DFT results

| compound | space group | theory | Bethe-Salpeter binding energy Eb of the first singlet exciton [eV] | energy of the first bright exciton relative to the lowest singlet exciton [meV] | offset above S1 of the lowest singlet exciton that is not optically dark [meV] | total oscillator strength density of the lowest-lying bright exciton [per nm³] | polarization-maximized oscillator strength of the lowest bright excitonic transition [per nm³] | energy of the lowest singlet exciton relative to the lowest triplet [meV] |
|---|---|---|---|---|---|---|---|---|
| B2SeS | P21/m | the Bethe-Salpeter equation (on r2SCAN's bands) | 0.336 | 0.000 | 0.000 | 0.10 | 0.3 | 66.9 |